Simulation summary

According to r2SCAN+rVV10, polar orthorhombic (Pca21) Hf0.5Zr0.5O2 with Sc on 6.25% of the cation sites and W on 3.12% of the cation sites (stress-free, one quasi-random Zr15Hf14Sc2WO64 cell) has an effective coordination number around Sc of 6.5, an average length of bonds to Sc of 2.149 Å, an effective coordination number around Hf of 6.7, an average length of bonds to Hf of 2.130 Å, an effective coordination number around Zr of 6.7 and an average length of bonds to Zr of 2.143 Å.